Relaxed structures from a DFT study of these cases:
- trimethylgallium adsorbed on a full inhibitor layer of aniline (bound by aniline → C6H6N* + ½ H2; 4.5 per nm²) on bare TiN(100)
- the reaction GaMe3 → C3H8Ga* + H* (by C-H scission, on the surface's metal atoms; GaMe3 = trimethylgallium) at a full inhibitor layer of aniline (bound by aniline → C6H6N* + ½ H2; 4.5 per nm²) on bare TiN(100)
- the reaction GaMe3 → GaMe2* + Me* (GaMe3 = trimethylgallium) at a full inhibitor layer of aniline (bound by aniline → C6H6N* + ½ H2; 4.5 per nm²) on bare TiN(100)
- the reaction [C6H6N]* + GaMe3 → Me* + [C6H6N]GaMe2 (GaMe3 = trimethylgallium) at a full inhibitor layer of aniline (bound by aniline → C6H6N* + ½ H2; 4.5 per nm²) on bare TiN(100)
- trimethylgallium adsorbed on a full inhibitor layer of aniline (bound by aniline → C6H6N* + ½ H2; 4.5 per nm²), less one molecule per cell, on bare TiN(100)
- the reaction GaMe3 → GaMe2* + Me* (GaMe3 = trimethylgallium) at a full inhibitor layer of aniline (bound by aniline → C6H6N* + ½ H2; 4.5 per nm²), less one molecule per cell, on bare TiN(100)
- the reaction [C6H6N]* + GaMe3 → Me* + [C6H6N]GaMe2 (GaMe3 = trimethylgallium) at a full inhibitor layer of aniline (bound by aniline → C6H6N* + ½ H2; 4.5 per nm²), less one molecule per cell, on bare TiN(100)

They can include metastable forms and reference structures, such as a clean host or a free molecule. Learned potentials proposed many of the starting structures, and made any amorphous part.

A slab (C51GaH57N88Ti80), relaxed in r2SCAN+rVV10 with the first 80 atoms held:
277
Lattice="13.3585 0 0 0 13.3585 0 0 0 30" pbc="T T F"
N 0 0 6
N 6.679 0 6
Ti 4.676 0.668 6
Ti 11.355 0.668 6
N 2.672 1.336 6
N 9.351 1.336 6
Ti 0.668 2.004 6
Ti 7.347 2.004 6
N 5.343 2.672 6
N 12.023 2.672 6
Ti 3.34 3.34 6
Ti 10.019 3.34 6
N 1.336 4.008 6
N 8.015 4.008 6
Ti 6.011 4.676 6
Ti 12.691 4.676 6
N 4.008 5.343 6
N 10.687 5.343 6
Ti 2.004 6.011 6
Ti 8.683 6.011 6
N 0 6.679 6
N 6.679 6.679 6
Ti 4.676 7.347 6
Ti 11.355 7.347 6
N 2.672 8.015 6
N 9.351 8.015 6
Ti 0.668 8.683 6
Ti 7.347 8.683 6
N 5.343 9.351 6
N 12.023 9.351 6
Ti 3.34 10.019 6
Ti 10.019 10.019 6
N 1.336 10.687 6
N 8.015 10.687 6
Ti 6.011 11.355 6
Ti 12.691 11.355 6
N 4.008 12.023 6
N 10.687 12.023 6
Ti 2.004 12.691 6
Ti 8.683 12.691 6
Ti 0 0 8.112
Ti 6.679 0 8.112
N 4.676 0.668 8.112
N 11.355 0.668 8.112
Ti 2.672 1.336 8.112
Ti 9.351 1.336 8.112
N 0.668 2.004 8.112
N 7.347 2.004 8.112
Ti 5.343 2.672 8.112
Ti 12.023 2.672 8.112
N 3.34 3.34 8.112
N 10.019 3.34 8.112
Ti 1.336 4.008 8.112
Ti 8.015 4.008 8.112
N 6.011 4.676 8.112
N 12.691 4.676 8.112
Ti 4.008 5.343 8.112
Ti 10.687 5.343 8.112
N 2.004 6.011 8.112
N 8.683 6.011 8.112
Ti 0 6.679 8.112
Ti 6.679 6.679 8.112
N 4.676 7.347 8.112
N 11.355 7.347 8.112
Ti 2.672 8.015 8.112
Ti 9.351 8.015 8.112
N 0.668 8.683 8.112
N 7.347 8.683 8.112
Ti 5.343 9.351 8.112
Ti 12.023 9.351 8.112
N 3.34 10.019 8.112
N 10.019 10.019 8.112
Ti 1.336 10.687 8.112
Ti 8.015 10.687 8.112
N 6.011 11.355 8.112
N 12.691 11.355 8.112
Ti 4.008 12.023 8.112
Ti 10.687 12.023 8.112
N 2.004 12.691 8.112
N 8.683 12.691 8.112
Ti 11.374 0.62 10.238
Ti 4.698 0.656 10.216
N 2.675 1.327 10.238
N 9.358 1.331 10.244
Ti 0.67 2.007 10.231
Ti 7.349 2.003 10.242
N 5.338 2.679 10.243
Ti 3.308 3.348 10.222
Ti 9.992 3.353 10.226
Ti 6.061 4.685 10.229
Ti 12.733 4.683 10.223
N 4.009 5.34 10.243
N 10.689 5.345 10.247
Ti 1.958 6.002 10.214
Ti 8.643 5.99 10.218
Ti 4.7 7.329 10.205
Ti 11.384 7.341 10.229
N 2.673 8.009 10.222
N 9.362 8.014 10.238
Ti 0.657 8.692 10.24
Ti 7.353 8.68 10.211
N 5.342 9.357 10.229
N 12.016 9.357 10.248
Ti 3.32 10.033 10.224
Ti 10.018 10.068 10.224
N 8.019 10.681 10.246
Ti 6.052 11.375 10.219
N 4.006 12.025 10.242
N 10.684 12.027 10.247
Ti 8.661 12.679 10.229
N 6.681 0.01 10.257
N 13.357 0.002 10.273
N 12.015 2.669 10.25
N 1.338 4.001 10.251
N 8.018 3.997 10.262
N 6.68 6.683 10.253
N 13.356 6.686 10.253
N 1.333 10.683 10.274
Ti 12.703 11.358 10.258
Ti 1.961 12.682 10.252
Ti 2.662 1.334 12.23
Ti 9.349 1.351 12.23
Ti 5.351 2.669 12.227
Ti 12.04 2.673 12.232
Ti 10.682 5.343 12.24
Ti 4.001 5.351 12.225
Ti 2.671 8.019 12.199
Ti 9.354 8.012 12.21
Ti 5.336 9.34 12.208
Ti 4.012 12.025 12.228
N 4.65 0.674 12.319
N 0.67 1.997 12.337
N 3.358 3.338 12.331
N 6.001 4.687 12.348
N 12.69 4.666 12.336
N 2.024 6.017 12.309
N 8.695 6.016 12.325
N 4.64 7.343 12.3
N 11.333 7.339 12.336
N 0.688 8.68 12.324
N 7.355 8.682 12.275
Ti 12.028 9.351 12.297
N 10.012 10.012 12.306
N 6.006 11.359 12.328
N 12.679 11.363 12.343
N 8.66 12.697 12.282
N 11.349 0.687 12.36
N 7.346 2.007 12.361
N 10.039 3.331 12.351
N 3.368 10.009 12.353
Ti 1.404 10.666 12.442
N 2.027 12.684 12.383
Ti 1.374 3.986 12.539
Ti 13.343 6.648 12.481
Ti 6.653 6.693 12.487
Ti 8.013 10.655 12.506
Ti 10.663 12.048 12.49
Ti 6.648 13.343 12.529
Ti 13.33 13.357 12.461
Ti 8.043 4.01 12.557
H 12.78 8.915 14.242
H 11.167 9.808 14.243
H 2.73 8.204 14.324
H 3.204 2.001 14.435
N 6.592 7.109 14.425
N 6.538 0.089 14.52
N 1.444 4.035 14.49
N 8.083 4.124 14.527
N 0.006 6.728 14.461
H 9.202 8.162 14.492
N 8.012 10.592 14.454
H 5.238 11.097 14.549
H 11.573 4.742 14.565
H 7.059 7.991 14.608
C 10.416 12.357 14.597
H 1.198 13.016 14.568
N 0.196 13.185 14.63
H 9.17 1.67 14.667
H 5.307 4.801 14.723
N 1.587 10.678 14.743
H 7.653 11.5 14.745
H 9.447 12.848 14.724
H 7.01 0.938 14.832
H 0.898 4.846 14.783
H 7.782 5.063 14.786
H 0.719 7.388 14.762
C 12.111 9.612 14.757
H 2.191 11.483 14.916
H 11.166 13.026 15.016
H 11.662 1.727 15.236
H 10.367 11.453 15.203
C 2.939 2.365 15.426
C 2.515 8.437 15.36
Ga 13.048 11.239 15.391
C 11.711 5.288 15.497
C 9.068 8.644 15.459
C 8.472 9.911 15.549
C 5.333 11.571 15.52
C 8.851 2.087 15.621
C 2.04 3.438 15.565
C 5.402 5.386 15.633
C 12.635 6.343 15.556
C 6.057 6.626 15.591
H 11.796 9.052 15.639
C 5.997 12.81 15.616
C 8.282 3.374 15.657
C 2.013 9.691 15.697
C 0.045 0.604 15.818
C 12.34 1.471 16.044
H 3.171 6.499 16.004
C 2.812 7.472 16.314
H 4.209 0.949 16.375
C 3.543 1.783 16.525
H 9.914 6.967 16.46
H 10.368 4.037 16.557
C 11.068 4.85 16.641
C 9.483 7.95 16.58
H 4.503 9.896 16.553
H 9.533 0.377 16.705
C 4.93 10.885 16.658
H 1.775 13.057 16.709
C 9.077 1.357 16.779
H 4.553 3.872 16.848
C 4.99 4.854 16.839
C 12.836 6.961 16.81
C 6.211 7.335 16.802
H 6.689 8.307 16.788
C 8.36 10.469 16.842
C 6.141 0.001 16.909
C 0.911 0.333 16.885
C 1.778 3.885 16.88
C 7.977 3.897 16.934
H 0.154 7.803 16.874
H 7.923 11.455 16.945
H 6.593 0.978 17.012
H 1.067 4.693 17.022
H 7.604 4.91 17.008
C 1.924 9.975 17.068
C 12.1 1.945 17.332
C 12.384 11.443 17.258
H 11.755 12.333 17.325
H 11.752 10.566 17.427
H 1.61 10.962 17.376
H 11.25 2.575 17.514
C 2.649 7.757 17.661
C 3.295 2.252 17.808
C 9.348 8.509 17.844
C 11.313 5.431 17.879
C 12.201 6.5 17.949
C 5.104 11.432 17.924
C 8.741 1.88 18.022
C 2.396 3.304 17.971
C 5.18 5.539 18.033
C 5.786 6.792 18.001
C 2.234 9.029 18.033
C 8.79 9.78 17.961
C 5.7 12.684 18.034
C 8.194 3.16 18.084
H 13.116 11.502 18.059
C 0.663 0.796 18.16
C 12.908 1.59 18.398
H 2.861 6.997 18.401
H 3.781 1.791 18.66
H 9.675 7.96 18.718
H 10.805 5.063 18.763
H 4.788 10.884 18.804
H 8.922 1.305 18.921
H 12.393 6.994 18.895
H 5.934 7.356 18.915
H 8.686 10.243 18.936
H 1.337 0.532 18.966
H 7.942 3.601 19.043
H 2.163 3.671 18.965
H 4.862 5.095 18.969
H 5.838 13.142 19.008
H 2.136 9.29 19.08
H 12.686 1.953 19.394

A slab (C51GaH57N88Ti80), relaxed in r2SCAN+rVV10 with the first 80 atoms held:
277
Lattice="13.3585 0 0 0 13.3585 0 0 0 30" pbc="T T F"
N 0 0 6
N 6.679 0 6
Ti 4.676 0.668 6
Ti 11.355 0.668 6
N 2.672 1.336 6
N 9.351 1.336 6
Ti 0.668 2.004 6
Ti 7.347 2.004 6
N 5.343 2.672 6
N 12.023 2.672 6
Ti 3.34 3.34 6
Ti 10.019 3.34 6
N 1.336 4.008 6
N 8.015 4.008 6
Ti 6.011 4.676 6
Ti 12.691 4.676 6
N 4.008 5.343 6
N 10.687 5.343 6
Ti 2.004 6.011 6
Ti 8.683 6.011 6
N 0 6.679 6
N 6.679 6.679 6
Ti 4.676 7.347 6
Ti 11.355 7.347 6
N 2.672 8.015 6
N 9.351 8.015 6
Ti 0.668 8.683 6
Ti 7.347 8.683 6
N 5.343 9.351 6
N 12.023 9.351 6
Ti 3.34 10.019 6
Ti 10.019 10.019 6
N 1.336 10.687 6
N 8.015 10.687 6
Ti 6.011 11.355 6
Ti 12.691 11.355 6
N 4.008 12.023 6
N 10.687 12.023 6
Ti 2.004 12.691 6
Ti 8.683 12.691 6
Ti 0 0 8.112
Ti 6.679 0 8.112
N 4.676 0.668 8.112
N 11.355 0.668 8.112
Ti 2.672 1.336 8.112
Ti 9.351 1.336 8.112
N 0.668 2.004 8.112
N 7.347 2.004 8.112
Ti 5.343 2.672 8.112
Ti 12.023 2.672 8.112
N 3.34 3.34 8.112
N 10.019 3.34 8.112
Ti 1.336 4.008 8.112
Ti 8.015 4.008 8.112
N 6.011 4.676 8.112
N 12.691 4.676 8.112
Ti 4.008 5.343 8.112
Ti 10.687 5.343 8.112
N 2.004 6.011 8.112
N 8.683 6.011 8.112
Ti 0 6.679 8.112
Ti 6.679 6.679 8.112
N 4.676 7.347 8.112
N 11.355 7.347 8.112
Ti 2.672 8.015 8.112
Ti 9.351 8.015 8.112
N 0.668 8.683 8.112
N 7.347 8.683 8.112
Ti 5.343 9.351 8.112
Ti 12.023 9.351 8.112
N 3.34 10.019 8.112
N 10.019 10.019 8.112
Ti 1.336 10.687 8.112
Ti 8.015 10.687 8.112
N 6.011 11.355 8.112
N 12.691 11.355 8.112
Ti 4.008 12.023 8.112
Ti 10.687 12.023 8.112
N 2.004 12.691 8.112
N 8.683 12.691 8.112
N 6.68 0.008 10.25
Ti 11.374 0.621 10.231
Ti 4.696 0.661 10.206
N 2.673 1.332 10.233
N 9.358 1.329 10.236
Ti 0.666 2.013 10.228
Ti 7.351 2.008 10.226
N 5.338 2.682 10.24
N 12.016 2.669 10.246
Ti 3.31 3.354 10.222
Ti 10.002 3.353 10.23
Ti 6.059 4.688 10.233
Ti 12.73 4.681 10.223
N 4.009 5.343 10.248
N 10.692 5.343 10.244
Ti 1.961 6.012 10.225
Ti 8.647 5.986 10.22
Ti 4.699 7.331 10.22
Ti 11.388 7.34 10.232
N 2.674 8.01 10.232
N 9.362 8.012 10.243
Ti 0.662 8.693 10.242
Ti 7.35 8.673 10.216
N 5.341 9.356 10.229
N 12.014 9.357 10.247
Ti 3.321 10.027 10.222
Ti 10.007 10.063 10.232
Ti 6.053 11.369 10.218
Ti 12.697 11.356 10.244
N 4.007 12.025 10.237
N 10.683 12.023 10.241
Ti 1.963 12.683 10.243
Ti 8.663 12.671 10.224
N -0.001 0.002 10.258
N 1.338 4.007 10.252
N 8.021 3.997 10.261
N -0.001 6.687 10.258
N 6.681 6.68 10.259
N 1.332 10.685 10.268
N 8.016 10.678 10.252
Ti 2.661 1.343 12.222
Ti 9.35 1.347 12.216
Ti 5.348 2.667 12.225
Ti 10.688 5.322 12.243
Ti 4.004 5.354 12.232
Ti 2.654 8.023 12.232
Ti 9.349 8.013 12.21
Ti 5.35 9.337 12.208
Ti 4.009 12.037 12.22
N 4.642 0.676 12.297
N 11.345 0.669 12.318
N 0.674 1.998 12.329
N 7.351 2.002 12.317
Ti 12.054 2.669 12.25
N 3.359 3.337 12.342
N 10.039 3.32 12.346
N 12.683 4.666 12.344
N 2.015 6.028 12.333
N 8.704 6.003 12.331
N 4.656 7.346 12.327
N 11.344 7.354 12.318
N 0.687 8.689 12.327
N 7.354 8.665 12.288
Ti 12.043 9.359 12.298
N 3.368 10.029 12.323
N 9.992 10.013 12.348
N 6 11.362 12.333
N 12.682 11.362 12.337
N 8.654 12.698 12.276
N 6.011 4.682 12.368
Ti 1.392 10.696 12.429
N 2.023 12.694 12.38
Ti 13.341 13.34 12.422
Ti 6.646 0 12.485
Ti 1.369 3.994 12.533
Ti 6.673 6.675 12.523
Ti 13.333 6.667 12.495
Ti 10.652 12.034 12.476
Ti 8.045 3.976 12.575
Ti 7.997 10.653 12.557
H 3.299 8.763 14.108
H 10.615 6.365 14.241
H 12.967 9.08 14.247
H 11.605 1.858 14.25
H 11.281 9.837 14.277
N 6.482 0.27 14.454
H 2.784 1.723 14.528
N 8.087 3.89 14.543
N 1.443 4.061 14.481
N 13.286 6.694 14.504
N 6.728 7.003 14.496
N 7.745 10.618 14.506
H 9.21 1.42 14.615
H 4.854 11.479 14.602
C 10.375 12.296 14.577
N 0.103 13.259 14.603
H 7.07 1.054 14.729
H 5.36 4.732 14.723
H 7.197 7.884 14.696
N 1.577 10.747 14.743
H 7.046 11.335 14.679
H 9.353 12.651 14.707
H 1.117 13.208 14.71
H 7.69 4.777 14.847
H 0.895 4.878 14.759
C 12.235 9.689 14.789
H 0.808 7.012 14.908
H 9.578 8.703 14.924
H 2.272 11.481 14.899
H 11.04 13.055 14.989
C 2.799 8.601 15.059
C 12.144 1.929 15.192
C 11.01 6.201 15.238
H 10.442 11.396 15.186
H 3.795 6.741 15.421
Ga 13.084 11.372 15.415
C 13.056 0.931 15.518
C 2.674 2.224 15.489
C 12.369 6.459 15.497
C 4.986 12.032 15.532
C 8.937 1.842 15.581
C 1.999 3.455 15.569
C 1.99 9.627 15.55
C 5.815 13.174 15.558
C 8.373 3.126 15.654
C 5.556 5.232 15.668
C 6.282 6.44 15.667
H 11.983 9.08 15.655
C 8.267 10.221 15.715
H 11.033 3.637 15.844
C 3.178 7.52 15.844
C 9.238 9.22 15.818
H 9.072 5.805 16.005
C 11.75 2.879 16.126
C 10.116 5.92 16.255
H 3.575 0.604 16.521
H 9.64 0.107 16.612
C 3.141 1.585 16.62
C 9.209 1.093 16.718
H 3.913 10.576 16.674
C 4.477 11.497 16.711
C 6.007 0.442 16.811
C 0.194 0.913 16.823
H 4.635 3.695 16.813
H 6.585 1.356 16.853
C 1.88 4.028 16.851
C 5.146 4.645 16.85
H 1.35 4.965 16.943
C 12.744 6.483 16.858
C 6.544 7.044 16.916
H 7.098 7.976 16.946
C 1.635 9.55 16.902
C 7.868 10.857 16.909
H 7.135 11.644 16.864
C 8.12 3.619 16.954
C 9.829 8.928 17.036
H 0.929 0.167 17.092
H 7.701 4.607 17.069
H 0.399 6.765 17.105
H 10.625 8.203 17.076
C 2.81 7.461 17.181
H 1.056 10.346 17.344
C 12.503 11.593 17.312
C 12.208 2.808 17.428
H 11.682 12.311 17.356
C 10.53 5.848 17.578
H 12.105 10.617 17.605
C 2.058 8.502 17.708
C 13.107 1.808 17.775
H 3.128 6.625 17.79
C 3.011 2.167 17.877
C 11.854 6.159 17.867
C 4.73 12.094 17.94
C 8.947 1.601 17.981
C 2.38 3.402 17.976
C 5.499 13.256 17.974
C 8.402 2.876 18.086
C 5.414 5.249 18.075
C 6.115 6.452 18.094
C 8.427 10.525 18.128
H 13.242 11.904 18.05
H 11.856 3.517 18.164
C 9.425 9.56 18.204
H 9.822 5.616 18.364
H 0.129 1.74 18.787
H 3.38 1.653 18.755
H 1.779 8.498 18.757
H 5.703 0.394 18.917
H 9.171 1.011 18.862
H 2.256 3.876 18.945
H 12.2 6.168 18.896
H 4.348 11.65 18.85
H 5.093 4.777 18.997
H 6.336 6.943 19.036
H 8.091 11.046 19.019
H 8.187 3.305 19.059
H 9.897 9.316 19.148

A slab (C48H48N88Ti80), relaxed in r2SCAN+rVV10 with the first 80 atoms held:
264
Lattice="13.3585 0 0 0 13.3585 0 0 0 27.5" pbc="T T F"
N 0 0 6
N 6.679 0 6
Ti 4.676 0.668 6
Ti 11.355 0.668 6
N 2.672 1.336 6
N 9.351 1.336 6
Ti 0.668 2.004 6
Ti 7.347 2.004 6
N 5.343 2.672 6
N 12.023 2.672 6
Ti 3.34 3.34 6
Ti 10.019 3.34 6
N 1.336 4.008 6
N 8.015 4.008 6
Ti 6.011 4.676 6
Ti 12.691 4.676 6
N 4.008 5.343 6
N 10.687 5.343 6
Ti 2.004 6.011 6
Ti 8.683 6.011 6
N 0 6.679 6
N 6.679 6.679 6
Ti 4.676 7.347 6
Ti 11.355 7.347 6
N 2.672 8.015 6
N 9.351 8.015 6
Ti 0.668 8.683 6
Ti 7.347 8.683 6
N 5.343 9.351 6
N 12.023 9.351 6
Ti 3.34 10.019 6
Ti 10.019 10.019 6
N 1.336 10.687 6
N 8.015 10.687 6
Ti 6.011 11.355 6
Ti 12.691 11.355 6
N 4.008 12.023 6
N 10.687 12.023 6
Ti 2.004 12.691 6
Ti 8.683 12.691 6
Ti 0 0 8.112
Ti 6.679 0 8.112
N 4.676 0.668 8.112
N 11.355 0.668 8.112
Ti 2.672 1.336 8.112
Ti 9.351 1.336 8.112
N 0.668 2.004 8.112
N 7.347 2.004 8.112
Ti 5.343 2.672 8.112
Ti 12.023 2.672 8.112
N 3.34 3.34 8.112
N 10.019 3.34 8.112
Ti 1.336 4.008 8.112
Ti 8.015 4.008 8.112
N 6.011 4.676 8.112
N 12.691 4.676 8.112
Ti 4.008 5.343 8.112
Ti 10.687 5.343 8.112
N 2.004 6.011 8.112
N 8.683 6.011 8.112
Ti 0 6.679 8.112
Ti 6.679 6.679 8.112
N 4.676 7.347 8.112
N 11.355 7.347 8.112
Ti 2.672 8.015 8.112
Ti 9.351 8.015 8.112
N 0.668 8.683 8.112
N 7.347 8.683 8.112
Ti 5.343 9.351 8.112
Ti 12.023 9.351 8.112
N 3.34 10.019 8.112
N 10.019 10.019 8.112
Ti 1.336 10.687 8.112
Ti 8.015 10.687 8.112
N 6.011 11.355 8.112
N 12.691 11.355 8.112
Ti 4.008 12.023 8.112
Ti 10.687 12.023 8.112
N 2.004 12.691 8.112
N 8.683 12.691 8.112
Ti 4.701 0.652 10.22
Ti 11.38 0.66 10.222
N 2.677 1.33 10.24
N 9.355 1.33 10.237
Ti 0.663 2.001 10.24
Ti 7.347 2.002 10.234
N 5.336 2.679 10.244
N 12.015 2.679 10.245
Ti 3.306 3.355 10.228
Ti 9.992 3.353 10.223
Ti 6.057 4.685 10.235
Ti 12.734 4.676 10.229
N 10.69 5.34 10.24
Ti 1.955 6.009 10.229
Ti 8.643 6 10.218
Ti 4.698 7.33 10.222
Ti 11.389 7.325 10.216
N 2.678 8.007 10.236
N 9.361 8.009 10.233
Ti 0.674 8.688 10.232
Ti 7.348 8.679 10.22
N 5.339 9.357 10.238
N 12.017 9.359 10.237
Ti 3.312 10.033 10.218
Ti 9.983 10.041 10.223
Ti 6.062 11.363 10.234
Ti 12.74 11.367 10.222
N 4.008 12.022 10.248
N 10.688 12.025 10.245
Ti 1.959 12.684 10.23
Ti 8.641 12.687 10.219
N 6.676 0.005 10.259
N 13.354 0.007 10.26
N 1.337 4.002 10.26
N 8.016 4 10.257
N 4.006 5.343 10.252
N 6.678 6.683 10.259
N 13.357 6.684 10.258
N 1.34 10.683 10.258
N 8.017 10.683 10.254
Ti 2.667 1.342 12.234
Ti 9.333 1.344 12.229
Ti 5.348 2.662 12.23
Ti 4.006 5.35 12.24
Ti 10.689 5.33 12.232
Ti 2.658 8.023 12.228
Ti 9.356 8.015 12.207
Ti 5.353 9.339 12.217
Ti 12.04 9.356 12.217
Ti 4.001 12.027 12.236
Ti 10.682 12.031 12.228
N 4.643 0.667 12.312
N 11.323 0.68 12.312
N 0.667 1.993 12.335
N 7.345 2.004 12.332
Ti 12.016 2.659 12.25
N 3.358 3.333 12.344
N 10.033 3.33 12.327
N 12.675 4.674 12.349
N 2.006 6.03 12.341
N 8.703 6.016 12.319
N 4.652 7.347 12.332
N 11.343 7.361 12.311
N 0.673 8.696 12.322
N 7.357 8.676 12.292
N 3.368 10.012 12.323
N 10.025 10.017 12.329
N 12.681 11.347 12.339
N 2.014 12.694 12.347
N 8.701 12.698 12.324
N 6.009 4.685 12.356
N 6.018 11.346 12.368
Ti 1.366 4.006 12.537
Ti 8.047 4.004 12.541
Ti 6.671 6.685 12.508
Ti 13.315 6.682 12.521
Ti 1.373 10.682 12.519
Ti 6.649 13.337 12.529
Ti 13.323 13.353 12.53
Ti 8.057 10.664 12.565
H 10.557 6.335 14.298
H 9.533 1.678 14.396
H 12.764 2.581 14.356
H 3.057 8.482 14.37
N 6.495 0.179 14.48
H 2.409 1.549 14.469
N 8.14 3.993 14.505
N 1.452 4.068 14.494
N 13.231 6.804 14.502
N 6.719 7.013 14.483
H 10.614 9.637 14.524
N 8.113 10.621 14.53
N 1.497 10.686 14.51
N 13.025 13.262 14.49
H 5.294 4.77 14.647
H 5.088 11.228 14.588
H 7.219 7.873 14.7
H 7.038 0.99 14.775
H 0.997 4.929 14.801
H 12.931 12.3 14.808
H 7.747 4.862 14.86
H 0.744 7.175 14.882
H 7.232 11.009 14.866
H 1.239 11.594 14.888
C 12.428 2.13 15.288
C 10.952 6.385 15.307
C 2.589 8.663 15.336
C 9.066 1.903 15.354
C 2.409 2.039 15.441
C 12.631 0.758 15.498
C 8.43 3.144 15.545
C 12.314 6.666 15.524
C 1.832 9.837 15.531
C 10.291 10.025 15.481
C 5.174 11.767 15.528
C 1.887 3.338 15.57
C 5.422 5.285 15.593
C 6.172 6.479 15.624
C 8.98 10.527 15.602
C 5.863 12.997 15.57
H 11.921 4.033 16.122
H 9.011 6.093 16.141
H 9.726 0.05 16.188
H 3.547 6.953 16.201
C 12.053 2.976 16.321
H 3.165 0.284 16.4
C 9.249 1.002 16.386
C 10.056 6.273 16.359
C 2.946 7.834 16.392
H 12.146 9.568 16.438
C 2.793 1.292 16.541
C 11.15 9.977 16.568
H 4.212 10.211 16.635
H 4.403 3.773 16.705
C 4.685 11.181 16.691
C 5.935 0.291 16.818
C 12.442 0.276 16.81
C 4.935 4.714 16.758
H 6.399 1.268 16.864
C 8.087 3.474 16.874
C 1.77 3.849 16.879
C 12.72 6.808 16.867
C 6.381 7.086 16.881
H 6.954 8.008 16.93
C 1.465 10.131 16.864
C 8.569 10.943 16.886
H 1.347 4.839 17.011
H 7.563 11.327 17.019
H 12.561 12.573 16.998
H 7.625 4.434 17.074
H 0.4 7.044 17.071
H 0.91 11.044 17.055
C 11.897 2.487 17.608
C 8.864 1.333 17.678
C 10.479 6.406 17.673
C 2.57 8.149 17.693
C 12.106 1.13 17.843
C 2.672 1.82 17.822
C 10.737 10.419 17.82
C 8.31 2.588 17.914
C 11.825 6.673 17.913
C 1.831 9.311 17.915
C 4.823 11.814 17.92
C 2.147 3.1 17.978
C 5.144 5.328 17.989
C 5.869 6.518 18.037
C 9.434 10.89 17.967
C 5.44 13.063 17.967
H 11.617 3.155 18.413
H 9.014 0.628 18.485
H 9.773 6.312 18.488
H 2.863 7.506 18.513
H 2.963 1.23 18.682
H 11.411 10.377 18.667
H 11.985 0.726 18.842
H 4.446 11.343 18.82
H 5.536 0.233 18.909
H 8.027 2.879 18.92
H 4.759 4.877 18.896
H 12.184 6.79 18.93
H 1.539 9.584 18.923
H 9.082 11.222 18.937
H 2.021 3.519 18.97
H 6.043 7.011 18.987
